Calculated properties

DFT-r2SCAN run on Ca7RhN6 (space group Ibam) finished: energy offset ΔE to the next same-spin valence band = 0.00 eV
DFT-r2SCAN run on Mg2CoNiAs2 (space group Ibam) finished: magnesium electric field gradient (V_zz) = -0.99 ×10²¹ V/m², EFG asymmetry (Mg) = 0.04, magnitude of C_Q(Mg) = 4.76 MHz, highest NQR transition frequency for Mg = 1.43 MHz, cobalt electric field gradient (V_zz) = 2.69 ×10²¹ V/m², EFG asymmetry (Co) = 0.59
DFT-r2SCAN run on K2Pd(CO3)2 (space group C2/m) finished: 3p orbital population per K atom (occupied states) = 6.0, normalized first moment of the occupied K 3p projected density of states about the VBM = -12.12 eV, 4d orbital population per Pd atom (occupied states) = 8.6, normalized first moment of the occupied Pd 4d projected density of states about the VBM = -1.75 eV, 2p orbital population per C atom (occupied states) = 1.4, normalized first moment of the occupied C 2p projected density of states about the VBM = -6.80 eV
DFT-r2SCAN run on Ba2PtAuAl4 (space group Amm2) finished: unscreened free-carrier plasma energy ħω_p = 3.78 eV, lowest unscreened intraband plasma energy over electric-field directions = 2.70 eV, lowest plasmon energy = 11.06 eV, plasmonic figure of merit −ε′/ε″ at 633 nm = 0.23, solar absorptance α_s (opaque) = 46 %, luminous transmittance of a 10 nm thick film = 41 %
DFT-r2SCAN run on La4Ag2N (space group C2/m) finished: elastic stiffness C46 = 0.2 GPa
DFT-r2SCAN run on VMnSi (space group P-62m) finished: magnitude of C_Q(Mn) = 9.29 MHz, highest NQR transition frequency for Mn = 2.57 MHz
DFT-r2SCAN run on BaSrGe3 (space group Cmcm) finished: ΔE_f = -0.6 eV per atom
DFT-r2SCAN run on Nb2RuPt (space group P4/mmm) finished: shear modulus G = 93.5 GPa, elastic modulus (E) = 249 GPa, negative ratio of transverse to axial strain = 0.33, theoretical density = 12.6 g/cm3, bulk modulus (K) = 247 GPa, universal elastic anisotropy index = 1.1
DFT-r2SCAN run on Mg7Ag2Ga (space group P3m1) finished: Drude plasma energy ħΩ_p = 5.57 eV, Fermi-surface rms average of v_F = 8.50 ×10⁵ m/s, electrical resistivity times electron MFP = 14.5 ×10⁻¹⁶ Ω m², ω_p,min = 4.61 eV, largest principal plasma frequency = 5.99 eV, resistivity × MFP along the best axis = 12.8 ×10⁻¹⁶ Ω m²
r2SCAN+rVV10 shifted to the HSE06 gap run on CdPSe2S (space group C2/m) finished: long-wavelength index of refraction = 2.59, high-frequency relative permittivity = 6.72, index of refraction n for 589 nm light = 2.78, long-wavelength birefringence = 0.310, birefringence Δn at 589 nm = 0.393, direct optical absorption onset E_onset at 1 μm⁻¹ = 3.11 eV
r2SCAN+rVV10 run on Bi3OTe3 (space group P63/m) finished: average net Bader charge per Bi atom = 0.99 e, average net Bader charge per O atom = -1.20 e, average net Bader charge per Te atom = -0.59 e
DFT-r2SCAN run on CsWSbO6 (space group Ima2) finished: energy spacing of the two uppermost valence bands = 0.03 eV
DFT-r2SCAN run on La3IrC4 (space group C2/m) finished: elastic stiffness C46 = 10.6 GPa
r2SCAN shifted to the HSE06 gap run on YCuMg14O16 (space group P4/mmm) finished: calculated excess of the optical onset over the energy gap = 1.87 eV, direct optical absorption onset E_onset at 10 μm⁻¹ = 6.77 eV, α_direct at λ = 589 nm = 0.00 per μm, maximum theoretical PV efficiency for a 0.5-micrometer-thick absorber (direct absorption only) = 0.3 %
DFT-r2SCAN run on Li8BaAg4 (space group I4/mmm) finished: orbital-resolved DOS at E_F for Ba 5d (eV⁻¹ per Ba atom) = 1.04, orbital-resolved DOS at E_F for Ag 4d (eV⁻¹ per Ag atom) = 0.030
r2SCAN+U run on Ba3Fe2HfO8 (space group P-3m1) finished: 2p orbital population per O atom (occupied states) = 5.2, normalized first moment of the occupied O 2p projected density of states about the VBM = -2.03 eV
r2SCAN+rVV10 run on PuAuBi2 (space group P4/nmm) finished: electronic density of states at the Fermi level N(E_F) = 0.63 per eV per atom
DFT-r2SCAN run on WMoRh4 (space group C2/m) finished: unscreened free-carrier plasma energy ħω_p = 6.26 eV, lowest unscreened intraband plasma energy over electric-field directions = 4.62 eV, lowest plasmon energy = 9.86 eV, plasmonic figure of merit −ε′/ε″ at 633 nm = 0.07, solar absorptance α_s (opaque) = 31 %, luminous transmittance of a 10 nm thick film = 9 %
DFT-HSE06 run on orthorhombic SiAs2 (space group Pbam) finished: calculated E_g^dir = 1.63 eV, calculated band gap with SOC = 1.50 eV
DFT-r2SCAN run on La2YO3 (space group P-3m1) finished: ε″ (interband, 3 eV) = 2.1, ε″ (interband, 5 eV) = 1.1
r2SCAN+rVV10 run on NaAgBr4 (space group P21/c) finished: hole eff. mass (5° from c) = 1.4 m_0, hole eff. mass (5° from bc-plane normal) = 5.0 m_0, m_h* (∥ b) = 5.5 m_0
DFT-r2SCAN run on Sc3Rh7P4 (space group C2/m) finished: elastic stiffness C46 = 1.7 GPa
DFT-r2SCAN run on Mg3AgZn (space group Pmmn) finished: electronic density of states at the Fermi level N(E_F) = 0.33 per eV per atom
DFT-r2SCAN run on KLiP2O6 (space group C2/c) finished: average electron effective mass = 0.57 m_0